wurtzite AlN (space group P63mc), Li on Al's site next to S on N's site, charge 0, spin 1/2, about Cs symmetry, nucleus: Al with 4 N at 1.89 to 1.90 Å, 1.89 Å from the atom with the most spin by r2SCAN on HSE06 geometries → ²⁷Al nuclear quadrupole coupling constant (NQCC) 3.51 MHz, spin density integrated over the atom's Voronoi cell -0.006 electrons
gaseous AsH2(vinyl), name: vinylarsine by G0W0@ωB97X-D3(BJ)//ωB97X-D3(BJ) (remark: not checked against measurements) → BE of occupied level 8 (levels counted from the highest, degeneracies grouped) 20.7 eV, BE of occupied level 9 (levels counted from the highest, degeneracies grouped) 24.6 eV
the reaction NH3* → NH2* + H* on Ru(10-15) precovered with 1.8 PhEt per nm², 1.69 nm² cell, PhEt: ethylbenzene by RPBE//rev-vdW-DF2 → intrinsic activation energy of the surface step, from the adsorbed reactant 1.16 eV, activation barrier for the back reaction starting from separately adsorbed products 1.67 eV
additional Cl atom in a-TiSi, in one cell, at the highest saddle of the easiest endless path, with nearby atoms Ti 2.22, Ti 2.43, Si 2.53, Ti 2.75 Å away by r2SCAN (remark: a learned potential made the glass) → q$_{Bader}$(Cl) -0.88 e, estimated chlorine partial volume v_Cl 27.7 Å³, greatest distance moved by a host atom (one of the silicon atoms) 1.04 Å
CCO* dissociation into CO* and C* on Mo(321) with 18.9 preadsorbed O atoms per nm², surface cell area 1.11 nm² by optB88-vdW//rev-vdW-DF2 (remark: the same calculation in rev-vdW-DF2 missed its lab check on clean surfaces' barriers; the surface itself rearranges; the layer rearranges into a lower form than its reference; an adsorbed state may be short-lived; the layer has a lower arrangement that the search missed; counts from the reactant's rearranged layer; may include a further rebuilding of the surface) → intrinsic activation energy of the surface step, from the adsorbed reactant 1.69 eV
the aqueous oxidation of the Ge-Si bond of GeH(OH)2-SiH3 (a cluster model of SiGe) by H2O2 with F⁻, 3 further explicit waters, etchant at 1 mol/L, its parts already together, multistep oxidation by r2SCAN-D4/SMD//B3LYP-D4 (remark: this method missed its lab check) → Gibbs free energy of association of the separated reactants into the reactant complex at 25 °C 5.1 kJ/mol, Gibbs free energy change at 25 °C from the separated reactants to transition state 1 (Si-F bond-forming step) 59.5 kJ/mol, G$_{rel}$ of the first intermediate (uncleaved bond) at 25 °C, referenced to the free reactants 11.4 kJ/mol, free energy of INT2 (bond broken, no replacement group bound) with respect to the isolated reactants at 25 °C 22.1 kJ/mol, Gibbs energy of the third intermediate relative to the separated reactants, with the bond broken and nothing in its place, 25 °C 1.9 kJ/mol, Gibbs energy of the fourth intermediate relative to the separated reactants (with the bond broken and nothing in its place, 25 °C) 32.4 kJ/mol
Au (space group Fm$\bar{3}$m, cubic), freestanding 1.19-nm-thick (111)-oriented thin film, 5 atomic layers thick, top surface covered by an ordered fluorine overlayer at 6.8 atoms nm⁻² by PBEsol on rescaled r2SCAN geometries (remark: not checked against measurements) → adsorption energy per F atom relative to ½ F$_{2}$ (negative = bound, no ZPE) -1.62 eV
amorphous Ga-Zn-O with Ga:Zn = 1:2, Ga atom (neighbours O at 1.85, 1.90 and 1.92 Å; nearest metal Zn at 2.87 Å; 1.64 Å from the defect) with the most spin in its sphere at an O vacancy (charge +1; the missing O was bonded to 1 Ga and 2 Zn; nearest metals Ga at 1.6 Å, Zn at 1.9 Å, Zn at 2.1 Å, Ga at 2.9 Å and Zn at 3.4 Å) by HSE06 on r2SCAN geometries (remark: not checked against measurements; a learned potential made the glass; this method's Ga and In couplings were 30 to 70% too small in two measured radicals; the isotropic part lacks core polarization; this form is never the stable one in HSE06) → ⁶⁹Ga isotropic hyperfine coupling constant 2540 MHz, ⁶⁹Ga principal hyperfine coupling (smallest in magnitude) 2462 MHz, intermediate-magnitude principal value of the ⁶⁹Ga hyperfine tensor 2463 MHz, ⁶⁹Ga hyperfine tensor eigenvalue of greatest magnitude 2696 MHz
Pd3Si-terminated Fe2P-type Pd2Si(0001) / 7.4 O atoms per nm² / Pd3Si2-terminated Fe2P-type Pd2Si(0001) junction, from bottom to top, no twist between close-packed directions, aligned leads by r2SCAN + Landauer transport (remark: this method missed its lab check on sharp joins of pure metals; an idealized interface; may not be converged; a lower structure may exist) → RA 3.74 fΩ m², electron reflection coefficient R (mean) 64.0 %, areal Landauer conductance 0.1711 ×10¹⁵ S/m²
substrate-free ZrO$_{2}$ film 6 cation layers thick, cut parallel to the (001) plane of the tetragonal P42/nmc crystal, indexing cell 3.6 Å × 3.6 Å × 5.2 Å, O-to-NH substitution density of 2 per 26 Å² per side by LDA on r2SCAN+rVV10 geometries (remark: not checked against measurements; the bare film is only metastable) → ΔE$_{rxn}$ of the bare slab with NH$_{3}$, evolving H$_{2}$O, per O exchanged for NH (negative if exothermic) 0.999 eV
aqueous-phase Si-N cleavage by HF + H$_{3}$PO$_{4}$ in Si(NH$_{2}$)(OH)$_{2}$-N(SiH$_{3}$)$_{2}$ (SiN cluster model), 3 additional explicit water molecules, 1 M preassociated etchant, associative pathway by PBE0-D3(BJ)/SMD//B3LYP-D4 (remark: this method missed its lab check; probably overstates the barrier, as another protonated group would leave first; ωB97M-V's Si-N barriers are far below those from measured etch rates) → activation free energy at 25 °C (largest rise from the reactants or any earlier minimum) 24.6 kJ/mol, log10(k$_{Eyring}$/s⁻¹) per bond at 25 °C with 1 mol/L pre-associated etchant 8.5
amorphous In-Ga-O with In:Ga = 3:1, O vacancy (charge +1; the missing O was bonded to 2 In and 1 Ga; nearest metals Ga at 1.7 Å, In at 2.3 Å, In at 2.4 Å, In at 3.1 Å and Ga at 3.5 Å) by HSE06 (remark: not checked against measurements; a learned potential made the glass) → energy relative to the average of the two neighboring charge states (positive if this form is never stable) 1.18 eV
beta-Si$_{3}$N$_{4}$, $\mathrm{B_{Si}}$-$\mathrm{Ge_{Si}}$ complex, charge 0, spin 1/2, about Cs symmetry, nucleus: Ge with 4 N at 1.81 to 1.89 Å, part of the defect, 1.89 Å from the atom with the most spin by DD-PBE0 on HSE06 geometries (remark: the isotropic part lacks core polarization) → ⁷³Ge Fermi contact hyperfine interaction 14.7 MHz, b(⁷³Ge) (hyperfine tensor with A∥ = a + 2b) 0.61 MHz
amorphous In-Zn oxide (In:Zn = 1:5), O atom (bonded to 4 Zn; 3.05 Å from the defect) at interstitial H (charge -1; as a hydroxyl; nearest metals Zn at 2.5 Å, Zn at 2.6 Å, Zn at 2.6 Å, Zn at 2.7 Å and In at 2.7 Å) by LAK on r2SCAN geometries (remark: such values missed their lab check; a learned potential made the glass; it may ionize in a larger cell; metals trap two of the electrons, and in HSE06 such forms are almost never as stable as charge +1; includes a lasting rearrangement of the glass) → ¹⁷O C_Q 1.36 MHz
CH on Rh(211) with 5.6 preadsorbed C atoms per nm², surface cell area 1.07 nm² by RPBE//rev-vdW-DF2 (remark: the same calculation in rev-vdW-DF2 missed its lab check on clean surfaces; the layer rearranges into a lower form than its reference) → reaction energy of formation from gaseous CH$_{4}$ and gaseous H$_{2}$ 1.12 eV, ΔΔE_ads vs. clean surface (positive = weaker binding) 0.10 eV
ZnInGaO$_{4}$ (space group R3m, rhombohedral), $\mathrm{Ag_{Ga}}$ center, ordered structural model, uncharged defects at 1 × 10²⁶ m⁻³, orientation-averaged by PBEsol (partly with r2SCAN force constants) + T-matrix and Boltzmann transport (remark: the same calculation in r2SCAN missed its lab check; the real, disordered material conducts heat much less well) → 300 K lattice thermal conductivity with phonon MFPs boundary-limited to 20 nm 4.63 W/(m·K), 300 K lattice thermal conductivity with phonon MFPs boundary-limited to 100 nm 7.65 W/(m·K), 300 K lattice thermal conductivity with phonon MFPs boundary-limited to 1000 nm 12.7 W/(m·K)